Calculated properties

Task: estimate the r2SCAN+rVV10 result for one Cs atom on a free-standing InSe monolayer missing one Se atom from its upper face (initial adsorption site, atom arriving from below) (remark: this method missed its lab check).
Answer: vertical displacement from the sheet midplane, upward positive -5.35 Å